Simulation summary

Q: What does r2SCAN on r2SCAN+rVV10 geometries give for a C atom (bonded to 3 H and Si; one of 3 alike) of intact adsorbed SiMe3Cl on adsorbate-free cubic-phase TaN(100) with structural distortion (0.65 nm⁻² coverage) (remark: the thin slab distorts; the surface is metastable, as it has a lower form; at best metastable, as a reacted form is lower; a charge-transfer final state, so the main line may lie higher)?
A: The Bader charge of C (with the core hole, counting its charge) is -1.55 e and the adsorbate's gain of Bader electrons with the core hole (which overstates the charge transfer) is 0.72.